First-principles data

formula, space group, case, functional, electronic DOS in a window of about ±0.4 eV centered on the Fermi energy [states/eV per atom]
SnGeSi, "P3m1, no. 156", -, PBE, 0.073
WGeSi, Amm2, "neutral Ge vacancy (next to 2 Ge, 3 Si and 5 W), 24-atom cell", r2SCAN+SOC, 0.330